First-principles data

Q: What does DFT-r2SCAN give for Ru<sub>3</sub>Co<sub>2</sub>Rh<sub>3</sub> [#25]?
A: The first-shell Co bond distance (max.) is 2.698 Å.

Q: What does DFT-r2SCAN give for Co<sub>2</sub>Cu<sub>3</sub>NiAl<sub>6</sub> [#6] (+1.5% [001] uniaxial strain)?
A: The first-shell Co bond distance (max.) is 2.509 Å and the mean transverse strain ε<sub>trans</sub> is -0.353 %.

Q: What does DFT-r2SCAN give for Ir<sub>2</sub>Pd<sub>2</sub>CoNi<sub>3</sub>Si<sub>4</sub> [#42]?
A: The first-shell Co bond distance (max.) is 2.474 Å.

Q: What does DFT-PBEsol give for MnCo<sub>4</sub>Pt [#10] (+3% [100] uniaxial strain)?
A: The first-shell Co bond distance (max.) is 2.616 Å and the mean transverse strain ε<sub>trans</sub> is -0.762 %.

Q: What does DFT-PBEsol give for RuCo6 [C2/m] (+0.5% biaxial strain in the (100) plane)?
A: The first-shell Co bond distance (max.) is 2.541 Å and the strain along the (100) plane normal is -0.430 %.

Q: What does DFT-r2SCAN give for CoPd5 [Cmmm] (at 2.5 GPa)?
A: The first-shell Co bond distance (max.) is 2.721 Å and the volume change is -1.318 %.

Task: estimate the DFT-PBEsol result for V<sub>2</sub>FeCo<sub>3</sub> [#5] (biaxially strained by +4.5% in the (001) plane).
Answer: first-shell Co bond distance (max.) 2.729 Å and strain along the (001) plane normal -3.171 %

Task: estimate the DFT-PBEsol result for CoPt<sub>2</sub>Ni<sub>8</sub> [#12] (biaxially strained by +0.5% in the (010) plane).
Answer: first-shell Co bond distance (max.) 2.502 Å and strain along the (010) plane normal -0.619 %